First-principles data

one-shot HSE06 on r2SCAN+rVV10 orbitals and geometries gives a freestanding (-111)-oriented monoclinic HfO2 (P21/c) thin film with a thickness of 6 cation layers (bare, doped with 2 Y for Hf and 1 O vacancy per 44 Å² cell, dopants in the outermost cation layer) (remark: the same calculation in r2SCAN+rVV10 missed its lab check) an energy of segregation from the film centre (negative if exothermic) of -1.155 eV per Y.